Simulation summary

diamond-cubic Ge in Fd-3m, C on Ge's site next to a vacancy of Ge, at the measured lattice, charge -2, spin 1, about Cs symmetry, nucleus: Ge with 4 Ge at 2.46 to 2.49 Å, 7.11 Å from the atom with the most spin, mean of 2 alike by DD-PBE0 on HSE06 geometries (remark: the isotropic part lacks core polarization) -> isotropic ⁷³Ge hyperfine constant -4.11 MHz, ⁷³Ge dipolar hyperfine constant T (A∥ = a_iso + 2T) -1.04 MHz